Task: estimate the r2SCAN+rVV10 result for NaAgPuBr6 (P-31c, No. 163).
Answer: hole mass (in the ab plane) 3.1 m_e and hole mass (along c) 3.4 m_e

Q: What does r2SCAN+rVV10 give for La5SbTe5 (C2/m, No. 12)?
A: The shear modulus is 24.9 GPa, the Young's modulus is 63.4 GPa, the Poisson ratio is 0.27, the density is 5.98 g/cm³, the hydrostatic bulk modulus is 46.6 GPa and the universal anisotropy index is 2.4.

Q: What does r2SCAN+rVV10 give for K3Tl2PaSe6 (C2/m, No. 12)?
A: The reflectance (450 nm) is 24 %, the reflectance (550 nm) is 23 %, the reflectance (633 nm) is 24 % and the reflectance (650 nm) is 24 %.

Q: What does r²SCAN give for Mg4As2O (I4/mmm)?
A: The mean electron mass is 0.30 m_e.